Computed values

Co at the Σ7 (111) twist grain boundary in fcc Cu, taking the place of copper atoms, 2.58 solute atoms per square nanometre
functional: PBEsol + Landauer transport
remark: the same calculation in r2SCAN missed its lab check on pure metals' clean boundaries; the solute hardly binds there; the solute's site lies off the boundary plane; the solute changed the boundary's structure; the functionals differ widely on the added resistance; what a magnetic solute adds depends strongly on the functional; may not be converged
spin-up channel area-specific resistance: 0.268 fΩ m²
spin-down resistance-area product: 1.22 fΩ m²

4H-SiC(0001) with single-bilayer steps and hydrogen passivation everywhere but the reaction site, reaction Cl* + H* → HCl(g) (recombinative desorption) at an atom of a step's edge and the lower terrace's nearest (C-Cl and Si-H), 2.62 nm² surface cell
functional: transition-state theory on r2SCAN+rVV10
remark: this method missed its lab check on barriers
log10 of the rate constant in s⁻¹ at 1100 °C: 5.5
log10 of the rate constant in s⁻¹ at 1350 °C: 6.8
log10 of the rate constant in s⁻¹ at 1600 °C: 7.8

amorphous In-Ga-Zn-O (In:Ga:Zn = 4:2:3), Ga atom (bonded to 4 O at 1.82 to 1.85 Å), undefected host, quenched structure no. 2
functional: LAK on r2SCAN geometries
remark: such values missed their lab check; a learned potential made the glass
⁷¹Ga C_Q: 6.6 MHz

wurtzite-type ZnO with magnesium on 25% of the cation sites, filling adjoining basal planes sequentially, Zn36Mg12O48 supercell, zero stress, monodomain
functional: PBEsol
remark: the same calculation in r2SCAN+rVV10 missed its lab check
d33: 13.6 pm/V
d31: -6.3 pm/V
d15: -12.3 pm/V
film piezoelectric modulus d33,f under substrate clamping, along c: 6.96 pm/V

the gas-phase reaction La(Me-amd)3 + H2O → La(OH)(Me-amd)2 + HMe-amd, Me-amd: N,N'-dimethylacetamidinato
functional: transition-state theory on r2SCAN-D4//PBE0-D3(BJ)
remark: not checked against measurements; the saddle lies below the separated products; the reactants first form a complex; the barrier from the reactants' complex may be much higher
log10 of the pseudo-first-order rate coefficient (s⁻¹) at 300 °C under 100 Pa of the co-reactant: 6.8
log10 of the pseudo-first-order rate coefficient (s⁻¹) at 400 °C under 100 Pa of the co-reactant: 5.9

OH adsorbed on hydroxylated monoclinic HfO2(001), with 7.6 bridging OH per nm², intact molecule, surface coverage 0.95 nm^-2
functional: ωB97M-V//r2SCAN+rVV10
remark: not checked against measurements
ΔE_ads (negative means binding): -1.21 eV

(Be, H) co-doped anatase TiO2 (1 Be_Ti + 2 H_i in 8 f.u.), stress-free P1 structure, lowest-energy arrangement identified, parent anatase axes, a ≤ b
functional: r2SCAN+rVV10
remark: this method missed its lab check
a-axis soft-mode frequency: 240 cm^-1
frequency of the soft mode polarized along b: 231 cm^-1
polar soft-mode frequency ωSM along c: 280 cm^-1
proportion of the ionic dielectric response along a arising from the soft phonon: 0.13
fractional soft-mode contribution to ε_ion along b: 0.24
fractional soft-mode contribution to ε_ion along c: 0.19

Al2Sc (Fd-3m), Sc vacancy
functional: r2SCAN + dilute-defect thermodynamics
remark: this method missed its lab check on diffusion in compounds
apparent activation energy of defect formation at 300 °C in the perfectly stoichiometric compound: 2.01 eV
Arrhenius formation energy at 300 °C in Al-rich material (0.2 at.% excess Al): 0.95 eV
Arrhenius formation energy at 300 °C in Sc-rich material (0.2 at.% excess Sc): 3.07 eV